{"compound": "near-interface Ge dangling bond (three O neighbours) with an extra F, GeO2 on Ge(111)", "system": "5.9 Å into the amorphous GeO2 from interface 2", "method": "HISS", "remark": "one site in one model; shallow levels aren't counted; a lower structure may be missing", "most stable charge state over the full Ge bandgap [e]": 0.00}